DFT results

| Compound | Symmetry | Method | Bulk modulus B0 [GPa] |
|---|---|---|---|
| CdSnGeZnO₄ | Pm, No. 6 | MACE-MPA-0 (machine-learned potential) | 33 |